Lead substituting for titanium (PbTi) in tetragonal BaTiO3 in P4mm was studied in r²SCAN (remark: the perfect host is probably unstable at 0 K), where its Bader charge on Pb for defect charge state q = 0 equals 2.19 e and its Bader charge on Pb for defect charge state q = -2 equals 1.41 e.